DFT results

We ran r²SCAN on rock-salt YAs (space group Fm-3m) and found that its elastic constant (C11) is 190 GPa, its elastic constant (C12) is 27.5 GPa and its elastic constant (C44) is 45.6 GPa.